crystal; case; functional; remark; result
reaction Zn(iPr-amd)(C2H5)* → Zn(iPr-amd)* + C2H5* on Cu(111); iPr-amd: N,N'-diisopropylacetamidinate; optB88-vdW//rev-vdW-DF2; the same calculation in rev-vdW-DF2 missed its lab check; "activation barrier from the adsorbed reactant 0.66 eV; energy of the transition state relative to the gas-phase reactant -1.02 eV"
the reaction Rh(acac)(CO)2* → Rh(acac)(CO)* + CO* on Rh(211) precovered with 4.5 Si per nm²; 1.78 nm² cell, acac: acetylacetonate; r2SCAN+rVV10//rev-vdW-DF2; "the same calculation in rev-vdW-DF2 missed its lab check on clean surfaces' barriers; the slab's lower magnetic state isn't used"; "activation barrier from the adsorbed reactant 0.80 eV; energy of the transition state relative to the gas-phase reactant -3.53 eV"
reaction SiH3Cl* → SiH3* + Cl* on Si-terminated tetragonal WSi2(112) precovered with 9.6 CO per nm²; 1.24 nm² of surface per periodic cell; RPBE//rev-vdW-DF2; "the surface itself rearranges; the layer rearranges into a lower form than its reference; an adsorbed state may be short-lived; the layer has a lower arrangement that the search missed; counts from the reactant's rearranged layer; the top may be too high, as its layer is in a higher form than the reactant's; the search may have missed a lower arrangement of the layer; may include a further rebuilding of the surface; the layer is metastable; the reactant is unbound in this method, so this means little"; activation barrier from the adsorbed reactant 2.06 eV
the reaction HCHO* → HCO* + H* on Ru(0001) precovered with 2.9 tmm per nm²; 1.02 nm² cell, tmm: trimethylenemethane; rev-vdW-DF2; this method missed its lab check on clean surfaces' barriers; "activation barrier from the adsorbed reactant 0.19 eV; energy of the transition state less that on the clean surface, both relative to the gas 0.37 eV"
the reaction Co(acac)2* → Co(CH3C(O)CHC(CH2)O)(acac)* + H* on Si-terminated CoSi2(111) precovered with 4.7 I per nm²; 1.49 nm² cell, acac: acetylacetonate; r2SCAN+rVV10//rev-vdW-DF2; "the same calculation in rev-vdW-DF2 missed its lab check on clean surfaces' barriers; the layer rearranges into a higher form than its reference, and a lower one may exist; may be bound too weakly, as this method favours another spin"; "activation barrier from the adsorbed reactant 0.81 eV; energy of the transition state relative to the gas-phase reactant -0.01 eV"
elementary step SiCl2OCH3* → SiClOCH3* + Cl* on the Si-terminated (210) surface of HfSi (cell with b < c < a); -; r2SCAN+rVV10//rev-vdW-DF2; the same calculation in rev-vdW-DF2 missed its lab check; activation barrier from the adsorbed reactant 0.09 eV
formation of SiCl2SiCl3* and Cl* from Si2Cl6* on the Co/Si-terminated CoSi(100) slab with PF3 preadsorbed at a surface density of 3.4 nm⁻²; 1.17 nm² of surface per periodic cell; RPBE//rev-vdW-DF2; the reactant is unbound in this method, so this means little; activation barrier from the adsorbed reactant 0.16 eV
the reaction Si2Cl6* → 2 SiCl3* on Si-terminated Mo3Si(110) precovered with 3.0 CO per nm²; 1.35 nm² cell; r2SCAN+rVV10//rev-vdW-DF2; "the same calculation in rev-vdW-DF2 missed its lab check on clean surfaces' barriers; DFT didn't follow the whole path"; activation barrier from the adsorbed reactant 0.98 eV
reaction Hf(N(CH3)2)2(NH3)(Cp)* → Hf(HN(CH3)2)(N(CH3)2)(NH2)(Cp)* on Hf/N-terminated HfN(100); -; r2SCAN+rVV10//rev-vdW-DF2; "the same calculation in rev-vdW-DF2 missed its lab check; a much lower path may exist; further bonds break past the saddle"; activation barrier from the adsorbed reactant 1.36 eV
process Al(Me-amd)(CH3)2_ad → Al(Me-amd)(CH3)_ad + CH3_ad on the Al/Ru-terminated RuAl(110) slab; Me-amd: N,N'-dimethylacetamidinate; r2SCAN+rVV10//rev-vdW-DF2; "the same calculation in rev-vdW-DF2 missed its lab check; the slab's lower magnetic state isn't used"; "activation barrier from the adsorbed reactant 0.29 eV; energy of the transition state relative to the gas-phase reactant -2.18 eV"
dissociation of adsorbed Al(CH3)ClF into Al(CH3)Cl* and F* on Al-terminated ZrAl3(110) (D0₂₃ structure); -; rev-vdW-DF2; this method missed its lab check; "activation barrier from the adsorbed reactant 0.48 eV; energy of the transition state relative to the gas-phase reactant -1.51 eV"
H2* → 2 H* on aluminum/scandium-terminated Al3Sc(111) precovered with 8.6 CH3* per square nanometre; 1.16 nm² of surface per periodic cell; rev-vdW-DF2; this method missed its lab check on clean surfaces' barriers; "activation barrier from the adsorbed reactant 0.61 eV; reverse activation barrier from the separately adsorbed products 1.14 eV; energy of the transition state relative to the gas-phase reactant 0.54 eV"
reaction Si2H6* → SiH3SiH2* + H* on Ni-terminated δ-Ni2Si(100) (axes b < a < c) precovered with 5.7 Cl per nm²; 1.05 nm² of surface per periodic cell; RPBE//rev-vdW-DF2; "the layer rearranges into a higher form than its reference, and a lower one may exist; it may split as it lands; the barrier may be too high, as the path starts above the reactants' lowest state; the saddle has no imaginary mode on a rigid slab"; activation barrier from the adsorbed reactant 0.82 eV
reaction H2* → 2 H* on Al/Co-terminated CoAl(110) precovered with 14.3 Al per nm²; 0.91 nm² of surface per periodic cell; rev-vdW-DF2; "this method missed its lab check on clean surfaces' barriers; an adsorbed state may be short-lived"; activation barrier from the adsorbed reactant 0.67 eV
the reaction Si3H8* → SiH3SiH2SiH2* + H* on Ru/Si-terminated CsCl-type RuSi(110) precovered with 12.3 F per nm²; 0.97 nm² cell; r2SCAN+rVV10//rev-vdW-DF2; "the same calculation in rev-vdW-DF2 missed its lab check on clean surfaces' barriers; the surface itself rearranges; the layer rearranges into a lower form than its reference; an adsorbed state may be short-lived; it may split as it lands; the layer has a lower arrangement that the search missed; counts from the reactant's rearranged layer; may include a further rebuilding of the surface"; activation barrier from the adsorbed reactant 0.45 eV
the reaction SiCl4* → SiCl3* + Cl* on Ni/Si-terminated NiSi(111) precovered with 1.9 (EtCp) per nm²; 1.54 nm² cell; r2SCAN+rVV10//rev-vdW-DF2; the same calculation in rev-vdW-DF2 missed its lab check on clean surfaces' barriers; "activation barrier from the adsorbed reactant 0.61 eV; energy of the transition state relative to the gas-phase reactant 0.14 eV"
TiSi2(131) surface step SiCl2OCH(CH3)2(ad) → SiClOCH(CH3)2(ad) + Cl(ad) (Strukturbericht C54, Si/Ti-terminated, cell edges a < b < c); -; r2SCAN+rVV10//rev-vdW-DF2; the same calculation in rev-vdW-DF2 missed its lab check; activation barrier from the adsorbed reactant 0.03 eV
CHC(O)CCO* → CHC(C)O* + CO* on Ir(100); -; r2SCAN+rVV10//rev-vdW-DF2; the same calculation in rev-vdW-DF2 missed its lab check; activation barrier from the adsorbed reactant 0.37 eV
the reaction SiH3N(CH3)2* → N(CH3)2* + SiH3* on Si-terminated NbSi2(10-12) precovered with 13.7 Si per nm²; 1.53 nm² cell; optB88-vdW//rev-vdW-DF2; "the same calculation in rev-vdW-DF2 missed its lab check on clean surfaces' barriers; the surface itself rearranges; the layer has a lower arrangement that the search missed"; activation barrier from the adsorbed reactant 0.56 eV
reaction MoHCp(CO)3* → MoH(cyclo[CCHCHCHCH])(CO)3* + H* on Mo(110) precovered with 11.4 O per nm²; 1.75 nm² of surface per periodic cell; rev-vdW-DF2; "this method missed its lab check on clean surfaces' barriers; a bond is so stretched that an adsorbate may be little more than its pieces; it may split as it lands; the layer has a lower arrangement that the search missed; the barrier may be far too high, as the path may not begin at the reactant's lowest pose"; activation barrier from the adsorbed reactant 2.36 eV
the reaction Al(N(CH3)2)2(dmap)* → Al(N(CH3)2)(dmap)* + N(CH3)2* on Al-terminated NiAl(100); dmap: 1-dimethylamino-2-propoxide; r2SCAN+rVV10//rev-vdW-DF2; the same calculation in rev-vdW-DF2 missed its lab check; "activation barrier from the adsorbed reactant 0.69 eV; energy of the transition state relative to the gas-phase reactant -2.86 eV"
reaction AlH2(hfac)* → AlH(hfac)* + H* on Al/Cu-terminated θ-CuAl2(101); hfac: hexafluoroacetylacetonate; r2SCAN+rVV10//rev-vdW-DF2; "the same calculation in rev-vdW-DF2 missed its lab check; the barrier may be too low, as DFT didn't follow the whole path"; "activation barrier from the adsorbed reactant 0.32 eV; energy of the transition state relative to the gas-phase reactant -2.06 eV"
iPr-amd ligand loss from adsorbed Al(iPr-amd)I2, giving AlI2* + iPr-amd* on Al-terminated Ni2Al3(10-11); iPr-amd: N,N'-diisopropylacetamidinate; rev-vdW-DF2; "this method missed its lab check; the barrier may be far too high, as the path may not begin at the reactant's lowest pose; only an estimate, as no saddle converged"; "activation barrier from the adsorbed reactant 1.00 eV; energy of the transition state relative to the gas-phase reactant -1.17 eV"
reaction Ti(cyclo[CCHCHCHCHCH])(C6H6)* → Ti(C6H6)* + cyclo[CCHCHCHCHCH]* on Si-terminated TiSi(210) (axes b < c < a); -; RPBE//rev-vdW-DF2; "an adsorbate's ring lies on the surface, and has nearly left its metal; the saddle has no imaginary mode on a rigid slab"; activation barrier from the adsorbed reactant 0.31 eV
the reaction CH2C(C)CH2* → CH2C(C)CH* + H* on Al/Cu-terminated η2-CuAl(001) (axes b < c < a); -; optB88-vdW//rev-vdW-DF2; the same calculation in rev-vdW-DF2 missed its lab check; activation barrier from the adsorbed reactant 1.89 eV
reaction Si3H8* → SiH3SiHSiH3* + H* on Si-terminated IrSi(011) (axes b < a < c) precovered with 2.5 CH2CHCH2 per nm²; 1.57 nm² of surface per periodic cell; RPBE//rev-vdW-DF2; "it may split as it lands; the layer rearranges into a higher form than its reference, and a lower one may exist; the reactant is unbound in this method, so this means little"; activation barrier from the adsorbed reactant 1.67 eV
dissociation of adsorbed CH3C(CH2)CH3 into CH3C(CH)CH3* and H* on Si-terminated Mo5Si3(110); -; RPBE//rev-vdW-DF2; -; "activation barrier from the adsorbed reactant 0.92 eV; energy of the transition state relative to the gas-phase reactant 0.46 eV"
reaction Zr(MeCp)2* → Zr(MeCp)* + (MeCp)* on Si-terminated ZrSi2(021) (axes c < a < b); -; optB88-vdW//rev-vdW-DF2; "the same calculation in rev-vdW-DF2 missed its lab check; DFT didn't follow the whole path"; activation barrier from the adsorbed reactant 1.14 eV
MoSi2(110) surface step CH3CHCHC(a) → CH2CHCHC(a) + H(a) (tetragonal phase, Mo/Si-terminated); -; RPBE//rev-vdW-DF2; -; activation barrier from the adsorbed reactant 1.26 eV